Computed values

With LDA, we obtain for wurtzite-structure Zn₀.₆₇Mg₀.₃₃O with 4.17% of its cation sites occupied by Sr (stress-free, one quasi-random Zn30Mg16Sr2O48 cell, lowest unconstrained path found for polarization reversal in 48 formula units) (remark: not checked against measurements) an activation barrier for ferroelectric switching of 54.7 meV per formula unit. With HSE06, we obtain for a native Ga interstitial neighboring Mg substituting for Ga in monoclinic gallium oxide (in its lowest form at each charge) (remark: not checked against measurements) a lowest eigenvalue of the elastic dipole tensor in charge state +2, with the Fermi level at the VBM (positive for lattice expansion) of 5.0 eV, an intermediate principal component of the defect elastic dipole in charge state +2, Fermi energy at the valence-band maximum, positive for a defect that expands the host of 12.1 eV and a largest principal elastic dipole component, q = +2, Fermi level referenced to and set at the VBM (positive sign for lattice dilation) of 21.3 eV. With rev-vdW-DF2//r2SCAN+rVV10, we obtain for the reaction I(g) → I(surface) on clean W(110) surface after uptake of 4.7 I atoms/nm² (0.85 nm² cell) (remark: r2SCAN+rVV10 missed its lab check) a mean differential reaction energy over the range from zero to this coverage of -3.60 eV. With PBEsol on r2SCAN geometries, we obtain for Pd_Zr substitutional defect in amorphous Ni₅₀Zr₅₀ (mean over sites) (remark: not checked against measurements; a learned potential made the glass; only 2 sites gave a value) a substitution energy relative to bulk Pd and bulk Zr of -0.57 eV.